Simulation summary

rutile TiO2, (001) film at +1% biaxial strain, space group I212121
functional: HSE06 on r2SCAN+rVV10 geometries
remark: not checked against measurements; its symmetry isn't settled
calculated energy band gap: 3.42 eV

monoclinic HfO₂ of space group P21/c doped with La at a 6.25% cation-site fraction and F at a 3.12% anion-site fraction, fully relaxed, single Hf₃₀La₂O₆₂F₂ SQS
functional: DFT (r2SCAN)
remark: not checked against measurements
calculated energy band gap (counting any defect levels): 4.69 eV